Calculations on one Ir atom replacing one Al atom 5.4 Å under the Al-terminated (110) face of Al<sub>3</sub>Ti with rev-vdW-DF2 (remark: this method missed its lab check on pure metals) yield a reaction energy ΔE for host + Ir(s) → Ir-substituted host + Al(s) of -0.43 eV.
Calculations on the formation of Ir(CH<sub>2</sub>CHCH<sub>2</sub>)(CO)<sub>2</sub>* and CO* from Ir(CH<sub>2</sub>CHCH<sub>2</sub>)(CO)<sub>3</sub>* on iridium (111) precovered with NH at an areal density of 5.6 × 10¹⁴ cm⁻² (surface cell area 1.61 nm²) with rev-vdW-DF2 (remark: this method missed its lab check on clean surfaces' barriers; a bond is so stretched that an adsorbate may be little more than its pieces; a ligand is bound by another atom than usual; the layer rearranges into a higher form than its reference, and a lower one may exist; an adsorbed state may be short-lived; the layer has a lower arrangement that the search missed; the search may have missed a lower arrangement of the layer) yield an activation energy from the adsorbed reactant of 0.00 eV.
Calculations on a Ga atom (bonded to 3 C, and to O of the surface) of intact adsorbed GaMe3 on bare monoclinic-phase ZrO<sub>2</sub> (-111) substrate (surface concentration Γ = 0.75 nm⁻²) with HSE06 ΔSCF on r2SCAN+rVV10 geometries (remark: its lab check passed, but had no case like this; its calibration, in a metal, may not carry over) yield a binding energy E<sub>b</sub> of the gallium 2p3/2 level with respect to the vacuum level of the surface without adsorbates (calibrated to one measured line) of 1121.57 eV.
With r2SCAN on r2SCAN+rVV10 geometries, we obtain for a free-standing HfO<sub>2</sub> slab (parent phase: monoclinic P21/c, orientation: (001), cation layers: 6) (2×1 cell, bare, 2 Nd_Hf + 1 V_O per 53 Å² cell, dopants in the second cation layer) (remark: not checked against measurements) an energy of solution of Nd from hexagonal Nd<sub>2</sub>O<sub>3</sub>, releasing monoclinic HfO<sub>2</sub> of 0.605 eV per Nd and a doping-induced change in the vacuum level difference (dopant-side surface minus opposite surface) of -1.02 eV.
With DD-PBE0 on HSE06 geometries, we obtain for the (Mo<sub>In</sub>–F<sub>i</sub>) defect complex in bixbyite indium oxide in Ia-3 (charge +1, spin 1/2, on the In site with 6 O at a mean 2.19 Å, about C1 symmetry, nucleus: In with 6 O at 2.13 to 2.22 Å, 3.42 Å from the atom with the most spin) (remark: the isotropic part lacks core polarization) an indium-115 isotropic HFC constant of 135 MHz and a b(¹¹⁵In) (A∥ = a + 2b) of 2.05 MHz.
Calculations on one Ar atom in Ga<sub>2</sub>O<sub>3</sub> with an amorphous structure with r2SCAN on r2SCAN+rVV10 geometries (remark: not checked against measurements; a learned potential made the glass; in some cells a lower path may be missing, or the top is approximate, as no saddle converged, or one of the path's saddles is unconfirmed, so the barrier may be too low, or what the saddle joins is unconfirmed) yield a gas permeation barrier, taken as the maximum insertion energy along the easiest path through the glass with respect to the free gas (median of 5 supercells) of 4.39 eV and a median migration energy E<sub>m</sub> of 5 model cells (deepest site to the peak of the lowest-barrier path across the glass) of 3.28 eV.
Calculations on a Ga atom (bonded to 1 O at 1.89 Å and 3 N at 1.91 to 2.00 Å; bonded to the added O; 1.3 Å into the GaN from the interface at the N face (000-1) of GaN) at an N dangling bond (backed by three Ga) with O in place of the N (charge 0; 1.0 Å into the GaN from the interface at the N face (000-1) of GaN) in a stack of SiO<sub>2</sub>/GaN stack with interfaces on the polar GaN faces with r2SCAN ΔSCF on HSE06 geometries (remark: atoms' shifts narrowly missed their lab check; one small model of the interface) yield a Ga 2p BE shift vs. the same atom without the defect of 0.22 eV.
Calculations on an O atom (bonded to 1 In and 2 Ga; 3.10 Å from the defect) at an O vacancy with one H 3.3 Å away (charge -1; as H on metal; the missing O was bonded to 2 Ga and 1 Zn; the metals nearest to the vacant site are In at 1.5 Å, Ga at 1.8 Å, Zn at 2.1 Å, In at 3.2 Å and Ga at 3.3 Å) in a-InGaZnO (In:Ga:Zn = 1:2:1) with HSE06 on r2SCAN geometries (remark: such values missed their lab check; a learned potential made the glass; metals trap two of the electrons, and in HSE06 such forms are almost never as stable as charge +1) yield a ¹⁷O NMR quadrupolar coupling parameter C_Q of 4.66 MHz.
With DFT-r2SCAN, we obtain for Mo<sub>In</sub> in cubic indium phosphide in F-43m (global-minimum configuration found for each charge state) (remark: the spin is unsure) an isotropic elastic dipole in charge state 0 (positive for lattice expansion) of -4.3 eV.
With B3LYP-D4/C-PCM, we obtain for the Si(NH<sub>2</sub>)<sub>2</sub>(OH)-N(SiH<sub>3</sub>)<sub>2</sub> cluster (model of silicon nitride) at the second transition state of aqueous Si-N cleavage by HF with H<sub>3</sub>PO<sub>4</sub> (3 further explicit waters, etchant at 1 mol/L, its parts already together, associative path; at this point: 2 H transfers) a silicon–nitrogen separation along the bond to the leaving group of 1.744 Å and a magnitude of the unstable-mode frequency of 906 1/cm.
With DFT-r2SCAN, we obtain for ZrO<sub>2</sub>:Y,Si (P21/c monoclinic), Y on 12.5% and Si on 6.25% of cation sites, compensating vacancies on 3.12% of O sites (fully relaxed, single Zr<sub>26</sub>Y<sub>4</sub>Si<sub>2</sub>O<sub>62</sub> SQS) (remark: the monoclinic phase is strongly distorted) an orientationally averaged static dielectric constant, clamped cell of 18.8, a lowest principal low-frequency permittivity at constant strain, electronic plus ionic of 16.5, an intermediate principal static dielectric constant at constant strain of 18.6 and a maximum principal static dielectric constant, strain-clamped of 21.2.
With RPBE on rescaled r2SCAN geometries, we obtain for P<sub>i</sub> in trinickel silicide in Pm-3m (energetically most favorable site, P supplied by PH<sub>3</sub> precursor, H<sub>2</sub> given off) (remark: not checked against measurements; the small cell strains the interstitial, raising its energy) an E<sub>sol</sub> (no ZPE) of 2.59 eV and a ΔE<sub>sol</sub> (with r2SCAN ZPE correction) of 2.44 eV.
With r2SCAN+rVV10, we obtain for the etch step ClF3(g) → ClF2 (near the surface, with no covalent bond to it) + F (on 1 Se), where the ClF2 is held as an anion (ClF3 breaking its Cl-F bond) on monolayer WSe2 (1.51 nm² surface cell) a Δμ<sub>z</sub> per cell (TS − initial surface, z pointing out of the surface) of -0.47 e Å and a change in surface-normal dipole per cell with products adsorbed vs. the pre-reaction surface (outward positive) of -1.31 e Å.
Calculations on the H-transfer step from adsorbed CHCHCHCHCHO to the Pt(111) surface, CHCHCHCHCHO* → CHCHCHCHCO* + H* with RPBE//rev-vdW-DF2 (remark: not checked against measurements) yield an energy of reaction with all species adsorbed separately of -0.37 eV.
With rev-vdW-DF2, we obtain for an ordered monolayer of the carboxylic acid C19H38O2 (R-COOH → RCOO* + H*, R = octadecyl, H* on a surface anion) on pristine α-Al<sub>2</sub>O<sub>3</sub>(1-102) (1-molecule cell, 4.11 molecules/nm²) a total number of gauche linkages in the tails of 0 per cell, a mean number of adsorbate–substrate bonds of 2 per molecule and an average adsorbate–substrate bond length d(O–Al) of 1.92 Å.
Calculations on the reactant complex of the gas-phase protolysis Rh(acac)(cod) + CH3CH(CH3)OH → Rh(CH3CH(CH3)O)(cod) + Hacac (singlet; Hacac: acetylacetone (enol), acac: acetylacetonate, cod: 1,5-cyclooctadiene) with ωB97X-D3(BJ) yield a separation of the hydrogen and oxygen atoms between which the reaction forms a bond of 1.96 Å and a Mayer bond order of the H–O bond formed in the reaction of 0.04.
With PW6B95-D3(BJ)//ωB97X-D3(BJ), we obtain for the gas-phase abstraction MoO2(acac)2 + OH → MoO2(CH3C(O)CHC(CH2)O)(acac) + H2O (acac: acetylacetonate) (remark: the same calculation in ωB97M-V missed its lab check on transition metals' reaction enthalpies) a ΔH<sub>rxn</sub> at 298 K of -105.0 kJ/mol.
Calculations on an O dangling bond (backed by one Si) with added F near the interface of SiO2 on Si0.75Ge0.25(001) strained to Si (z = 5.4 Å into amorphous SiO<sub>2</sub>, with z = 0 at interface 1) with DFT-HSE06 (remark: one site in one model; the passivant doesn't stay bonded at the defect; the defect moves or rebonds away from this site) yield an integrated spin density in charge state -1 of 1 μ_B, a length of the shortest bond formed by the F atom, with Si, charge state -1 of 1.671 Å, an IAO charge of the F atom, charge state -1 of -0.60 e and a max. Hirshfeld spin per atom (O, q = -1) of 0.82 μ_B.
With DD-PBE0 on r2SCAN geometries, we obtain for a single Ag atom inserted into an amorphous SiCN:H network with 39 at.% H (E<sub>F</sub> = (E<sub>VBM</sub> + E<sub>CBM</sub>)/2) (remark: not checked against measurements; the glass is a bond-switching model; no lower charge was tried) a most stable charge state of 1 e.
Calculations on the reaction B2H6(g) → BH3* + BH3(g) (dissociative adsorption) at the two atoms of one dimer (bare Si and bare Si) on Si(001)-(2×1) with spectator H adatoms and a single Ga atom buried directly below the reaction site (2.36 nm² surface cell) with RPBE//r2SCAN+rVV10 (remark: r2SCAN+rVV10 missed its lab check on barriers; a lower path may exist; no saddle was found; the path ends above the lowest product, and the step's own rise may be far lower) yield an overall activation energy, largest rise from any state to a later one, with desorption included of 1.29 eV.
Calculations on Si–H bond cleavage in the silicon cluster model Si(SiH<sub>3</sub>)<sub>2</sub>F-H by NH<sub>2</sub>O⁻ in aqueous solution (3 extra explicit H2O, [etchant] = 1 M, associative pathway) with LC-ωPBE-D3(BJ)/SMD//B3LYP-D4 (remark: this method missed its lab check) yield a reactant-complex free energy at 25 °C, referenced to the free reactants of 25.7 kJ/mol, a relative Gibbs energy of intermediate 1 (adduct, 25 °C, separated reactants = 0) of -26.8 kJ/mol, a free energy of the second transition state (formation of the Si–O bond) relative to the isolated reactants at 25 °C of 21.2 kJ/mol, a relative Gibbs energy of the adduct INT2 (25 °C, separated reactants as zero) of 4.6 kJ/mol, a ΔG(TS3) vs. separated reactants, Si–H bond breaking with H transfer, T = 25 °C of 39.0 kJ/mol and a ΔG of the product complex vs. separated reactants (25 °C) of -105.2 kJ/mol.
With DD-PBE0 on HSE06 geometries, we obtain for Nb<sub>Ga</sub> in α-gallium nitride (charge 0, spin 1, about C3v symmetry, nucleus: N with 3 Ga at 1.93 to 1.94 Å and 1 Nb at 2.07 Å, 2.07 Å from the atom with the most spin, mean of 3 alike) an isotropic part of the nitrogen-14 hyperfine tensor of -2.41 MHz, a ¹⁴N anisotropic hyperfine constant b (A∥ = a + 2b) of 0.65 MHz, a C<sub>Q</sub>(¹⁴N) of -1.50 MHz and an integrated spin magnetization in the atom's Voronoi volume of 0.062 electrons.
With binary-encounter-Bethe (BEB) theory on Hartree-Fock orbitals with an ωB97M-V threshold, we obtain for gaseous Y(NH2)(NEtMe)2 (name: amidobis(ethylmethylamido)yttrium) (remark: not checked against measurements) a maximum total ionisation cross section by electron impact of 28.1 Å² and an electron energy at the ionization cross section maximum of 75 eV.
With r2SCAN with semicore states, we obtain for an In atom (bonded to 5 O at 2.05 to 2.25 Å) in amorphous In-Ga oxide (In:Ga = 1:2) (defect-free, quenched sample 4) (remark: such values missed their lab check, which had only other elements; a learned potential made the glass) a ¹¹⁵In NQCC (C_Q) of -170 MHz.